| formula | symmetry | system | observed | functional | result |
|---|---|---|---|---|---|
| BiAu3O6 | C2/m, monoclinic | - | - | r2SCAN | rms displacement along one axis at 0 K (Bi) 0.034 Å; rms displacement along one axis at 0 K (Au) 0.030 Å; rms displacement along one axis at 0 K (O) 0.059 Å |
| KMgCl3 | P4/mbm | - | - | r2SCAN | nearest neighbours (Mg–Cl) 2.49 Å; nearest neighbours (K–Cl) 3.20 Å |
| CsCdAuS2 | Cmme | holes | - | HSE06 + SOC | Seebeck coefficient at 600 K (doping 1e+18 per cm³) 640 μV/K; Seebeck coefficient at 600 K (doping 1e+19 per cm³) 443 μV/K; Seebeck coefficient at 600 K (doping 1e+20 per cm³) 260 μV/K; Seebeck coefficient at 600 K (doping 1e+21 per cm³) 111 μV/K |
| BaH2TeO2F4 | Pmn21, orthorhombic | - | - | HSE06 | electronic permittivity 2.60; refractive index 1.61; birefringence 0.063; reflectance below the gap 0.055; electronic polarisability 11.3 Å³ per formula unit |
| SrFe3O(PO4)3 | P21/m | at 300 K | - | r2SCAN+U | lattice thermal conductivity 2.5 W/(m K); isotopically pure lattice thermal conductivity 2.5 W/(m K); lattice thermal conductivity in 100 nm grains 2.0 W/(m K); lattice thermal diffusivity 1.1 mm²/s; isochoric heat capacity 2.27 MJ/(m³ K); heat capacity weighted anharmonic linewidth percent of frequency 2.6 |
| KLi4NbO5 | P-1, triclinic | - | - | r2SCAN | rms displacement at 298 K (K, a) 0.130 Å; rms displacement at 298 K (K, b) 0.143 Å; rms displacement at 298 K (K, c) 0.117 Å; rms displacement at 298 K (Li, a) 0.099 Å; rms displacement at 298 K (Li, b) 0.099 Å; rms displacement at 298 K (Li, c) 0.104 Å |
| Cu6MnTaSe8 | F-43m | at 300 K | - | r2SCAN | frequency below which heat is carried in 100 nm grains (50%) 37 cm-1; frequency below which heat is carried in 100 nm grains (90%) 61 cm-1 |
| wurtzite boron phosphide | - | - | BP (F-43m): refractive index = 3.251 (at 500 nm, 298 K); BP (zincblende, F-43m): electronic permittivity = 8.6 | r2SCAN | electronic permittivity 8.68; ionic permittivity 0.09; refractive index 2.95; birefringence 0.087; reflectance below the gap 0.243; electronic polarisability 4.01 Å³ per formula unit |
| Gd2CBr | P63/mmc | - | - | r2SCAN | highest mode slope 6.0 cm-1/GPa; highest mode Gruneisen parameter 1.14; least Gruneisen parameter of modes from 50 cm-1 0.69; bulk modulus 73 GPa |
| Nb3Se4 | P63/m | - | - | r2SCAN | highest phonon energy 36 meV |
| BaSn(OH)6 | P21/c | - | - | r2SCAN | highest polar longitudinal frequency 3784 cm-1 |
| ordered GeTe0.25Se0.75 | R3m, rhombohedral | - | - | HSE06 + SOC | undoped conductivity over relaxation time (a, 300 K) 0.026 ×10¹⁸ per Ω m s; undoped conductivity over relaxation time (a, 600 K) 0.54 ×10¹⁸ per Ω m s; undoped conductivity over relaxation time (a, 900 K) 2.0 ×10¹⁸ per Ω m s; undoped conductivity over relaxation time (c, 300 K) 0.031 ×10¹⁸ per Ω m s; undoped conductivity over relaxation time (c, 600 K) 0.62 ×10¹⁸ per Ω m s; undoped conductivity over relaxation time (c, 900 K) 2.2 ×10¹⁸ per Ω m s |